* elementary step Si$_3$H$_8$* → SiH$_3$SiH$_2$* + SiH$_3$* over the Si termination of Mo$_3$Si(110) in the presence of preadsorbed fluorine (14.8 atoms/nm²), 1.35 nm² cell: rev-vdW-DF2 (remark: this method missed its lab check on clean surfaces' barriers; the surface itself rearranges; the layer rearranges into a higher form than its reference, and a lower one may exist; the layer rearranges into a lower form than its reference; the layer has a lower arrangement that the search missed; counts from the reactant's rearranged layer; the top may be too high, as its layer is in a higher form than the reactant's; may include a further rebuilding of the surface; the barrier may be too low, as DFT didn't follow the whole path; an earlier saddle may be higher) reverse activation barrier from the separately adsorbed products 3.04 eV
* amorphous oxide of In and Zn in the atomic ratio 1:2, O atom (bonded to 4 Zn; 3.10 Å from the defect) at an O vacancy (charge 0; the missing O was bonded to 4 Zn; nearest metals Zn at 1.4 Å, Zn at 1.6 Å, Zn at 1.7 Å, Zn at 2.3 Å and Zn at 3.1 Å): LAK on r2SCAN geometries (remark: such values missed their lab check; a learned potential made the glass) quadrupole coupling C_Q of ¹⁷O -1.46 MHz
* regular Si atom (as a self-trapping site) near the interface of SiO2 on Si(001), 2.3 Å into the amorphous SiO2 from interface 2, at a site bonded to 4 O: DFT-HSE06 (remark: one site in one model; shallow levels aren't counted) stable charge across the gap of Si 0.00 e
* short-circuited TiB$_2$(0001)/Hf$_{0.5}$Zr$_{0.5}$O$_2$(001)/TiB$_2$(0001) capacitor with a polar Pca2_1 film and Ti-terminated electrodes, 8 cation planes thick, ordered alloy, AlB2-type TiB2 strained to fit the film, abrupt single-domain model, polarization counted from cubic fluorite: r2SCAN+rVV10 (remark: the same calculation in HSE06 missed its lab check; a band edge is near the Fermi level in r2SCAN+rVV10, so carriers may spill into the film; electrons in the film probably pin an interface's barrier) electron barrier (interface that the polarization points toward) 0.14 eV
* OH-covered monoclinic HfO$_2$(-111) (2.3 terminal OH nm⁻², 2.3 bridging OH nm⁻²), band of the antisymmetric C-H stretch of CH3 bonded to C (3 modes per cell) at the reacting site after the step O-H* + GaEt3 → O-GaEt2* + C2H6, 1.3 nm² cell: rev-vdW-DF2 (remark: not checked against measurements; the product may have lower forms) infrared intensity (per cell, field normal to the surface) 41 km/mol
* α-quartz SiO$_2$(0001), F coverage 9.7 nm⁻², following replacement of 2.8 O nm⁻² with 2 F per replaced O, reaction O(surface) + 2 HF(g) → 2 F(surface) + H2O(g), 1.44 nm² cell: HSE06//r2SCAN+rVV10 (remark: not checked against measurements) mean reaction energy (from zero up to this coverage) -0.68 eV, mean reaction energy (from 2.1 per nm² up to this coverage) -0.73 eV
* interstitial of H within the atomic layer of free-standing single-layer GaS: DFT-HSE06 (remark: such sites, shapes and spins missed their lab check) net spin moment (charge -1) 0.0 μB, distance from the H atom to its nearest neighbour, Ga (charge -1) 1.85 Å, Bader charge of the H atom (charge -1) -0.53 e
* bare Pd(111), surface Pd atom (bonded to 9 Pd, and to C and W of the adsorbate; level with the adsorbate-free surface's top heavy atom) beside reacted W(CO)6 (split into C5O5W (on Pd) and CO (on Pd)), coverage 0.95 per nm²: PBEsol ΔSCF on r2SCAN+rVV10 geometries (remark: its lab check passed, but had no case like this; other products may be lower) core-level Pd 3d5/2 binding energy (from the Fermi level, calibrated to one measured line) 335.73 eV, core-level Pd 3d5/2 binding-energy shift (relative to the substrate's own line) 0.65 eV
* gaseous Pd(MeCp)(allyl)⁻, doublet, rearranged, anion of: (allyl)(methylcyclopentadienyl)palladium: ωB97X-D3(BJ) Hirshfeld charge on the Pd atom 0.50 e, Hirshfeld spin population on the Pd atom 0.48
* F_O in amorphous In-Zn oxide (In:Zn = 1:5), charge +1, as a fluoride ion, with F bonded to Zn at 2.02 Å, Zn at 2.02 Å, Zn at 2.14 Å: DFT-r2SCAN (remark: a learned potential made the glass) highest harmonic wavenumber of the defect's atoms, with the host held 362 cm-1, Bader charge of that F -0.80 e
* elementary step Ir(hfac)(CO)$_2$* → Ir(hfac)(CO)* + CO* on H-precovered Ir(211) (5.5 H/nm²), 1.82 nm² cell, hfac: hexafluoroacetylacetonate: rev-vdW-DF2 (remark: this method missed its lab check on clean surfaces' barriers) activation barrier from the adsorbed reactant 0.04 eV, energy of the transition state relative to the gas-phase reactant -2.86 eV, energy of the transition state less that on the clean surface, both relative to the gas 1.33 eV
* an O vacancy near the interface of SiO2 on the polar faces of Al0.25Ga0.75N, 3.6 Å into the amorphous SiO2 from interface 1, the metal face, (0001), of Al0.25Ga0.75N against SiO2, at a site bonded to 2 Si: DFT-HSE06 (remark: one site in one model; this method missed its lab check) transition level above valence band of Al0.25Ga0.75N (+2/+1) 2.52 eV, transition level below conduction band of Al0.25Ga0.75N (+2/+1) 1.20 eV, transition level above valence band of amorphous SiO2 (+2/+1) 3.54 eV, transition level below conduction band of amorphous SiO2 (+2/+1) 3.94 eV, transition level above valence band of Al0.25Ga0.75N (+1/0) 3.02 eV, transition level below conduction band of Al0.25Ga0.75N (+1/0) 0.70 eV
* CH3C(CH2)NH2 adsorbed on Al/Cu-terminated η2-CuAl(001) (axes b < c < a): rev-vdW-DF2 (remark: this method missed its lab check) adsorption energy (negative if bound) -1.98 eV, formation energy (against CH4(g), NH3(g) and H2(g)) 1.26 eV
* FE o-phase HfO$_2$ (Pca2_1) containing clusters of adjacent substitutional La atoms (12.5% of cations) and compensating O vacancies (3.12% of O sites), stress-free, Hf28La4O62 cell, lowest unconstrained path found for polarization reversal in 32 formula units: r2SCAN+rVV10 (remark: the polar phase is strongly distorted) volume per cation site (at the transition state) 34.57 Å³, computed band gap (at the transition state) 4.54 eV
* gas-phase reaction Al(NH$_2$)Cl$_2$ + NH$_3$ → Al(NH$_2$)$_2$Cl + HCl: r2SCAN-D4//ωB97X-D3(BJ) reaction enthalpy at 298 K 67.2 kJ/mol
* amorphous oxide of In and Ga in the atomic ratio 1:5, Ga atom (neighbours O at 1.87, 1.87, 2.07 and 2.12 Å; nearest metal Ga at 2.97 Å; 3.71 Å from the defect) with the most spin in its sphere at an O vacancy holding one H (charge 0; as H on metal; the missing O was bonded to 1 In and 2 Ga; nearest metals Ga at 1.8 Å, Ga at 2.2 Å, In at 2.2 Å, Ga at 2.9 Å and Ga at 3.3 Å): LAK on r2SCAN geometries (remark: a learned potential made the glass; it may ionize in a larger cell; this form is never the stable one in HSE06) net s spin on the atom (in its PAW sphere) 0.148 electrons, net p spin on the atom (in its PAW sphere) 0.104 electrons, net d spin on the atom (in its PAW sphere) 0.007 electrons
* Cl on O's site in amorphous InGaZnO4, at an O site originally bonded to Ga at 1.83 Å, In at 2.11 Å, In at 2.18 Å, In at 2.27 Å: DFT-r2SCAN (remark: a learned potential made the glass; not checked against measurements; one site in one model; a lower form of another sort isn't counted) Fermi level, counted upwards from the conduction band minimum, at which the ion takes two electrons and parts into a neutral O vacancy and a distant ion (charge +1) -0.19 eV
* ZrN (space group Fm-3m), randomly placed W atoms on Zr sites, 2.9 per 100 lattice sites, or 6% of the Zr sites: DFT-PBEsol density of states at the Fermi level 0.32 states/(eV atom)
* interstitial O near the monoclinic HfO$_2$(001)/amorphous SiO$_2$ interface, 0.1 Å into the amorphous SiO2 from interface 2, bonded to 2 Si at charge 0, bonded to 2 Si at charge -2: DFT-r2SCAN (remark: one site in one model; a metastable level in HSE06; the defect moves or rebonds away from this site; its depth differs with its charge; the same calculation in HSE06 missed its lab check) transition level above valence band of monoclinic HfO2 (0/-1) 1.36 eV
* amorphous-phase HfF$_4$, ligand transfer F* + Ga(CH3)3 → CH3* + GaF(CH3)2, which hands CH3 to a top Hf atom (originally bonded to 6 F), 1.39 nm² cell: r2SCAN+rVV10 (remark: one site of one small amorphous model) Bader charge of the reacting F atom at the transition state -0.75 e, Bader charge of the reacting Hf atom at the transition state 2.81 e, Bader charge of the reacting Ga atom at the transition state 1.46 e, Bader charge of the reacting C atom at the transition state -0.56 e
* prereaction complex for gas-phase formation of MoO(NH$_2$NH)Cl$_2$ and HCl from MoOCl$_3$ and N$_2$H$_4$ by protonolysis, doublet: r2SCAN-D4//ωB97X-D3(BJ) (remark: not checked against measurements) enthalpy at 298 K relative to the separated reactants -136.1 kJ/mol
* formation of Pt(SiH$_3$)$_2$(CH$_3$)$_2$(CO)$_2$ from Pt(CH$_3$)$_2$(CO)$_2$ and Si$_2$H$_6$ by gas-phase oxidative addition: r2SCAN-D4//ωB97X-D3(BJ) (remark: the same calculation in ωB97M-V missed its lab check on activation energies) activation enthalpy at 298 K (from separated reactants, singlet path) 82.6 kJ/mol
* interstitial O near the a-HfO$_2$/a-Al$_2$O$_3$ interface, 1.8 Å into the amorphous HfO2 from interface 1, bonded to 2 Al + 1 O at charge +2, bonded to 4 Al at charge -2, Fermi level at the VBM of amorphous HfO2, against O2 molecules: DFT-r2SCAN (remark: one site in one model; not converged with the cell's size; its depth differs with its charge; not checked against measurements) formation energy (charge -1) 1.94 eV, formation energy (charge -2) 2.60 eV
* rhombohedral LaAlO3 (space group R-3c), Si on Al's site next to a vacancy of La, in its lowest form at each charge: DD-r2SCAN (remark: rough, as the host's stress is far from linear; the supercell may bias an open shell's anisotropy; not checked against measurements) slope of the formation energy with tensile biaxial strain in the (001) plane (charge -1, Fermi level at the valence band top) 157 meV/%, slope of the formation energy with tensile strain under uniaxial stress along [100] (charge -1, Fermi level at the valence band top, minimum over orientations) -13 meV/%, slope of the formation energy with tensile strain under uniaxial stress along [100] (charge -1, Fermi level at the valence band top, maximum over orientations) 66 meV/%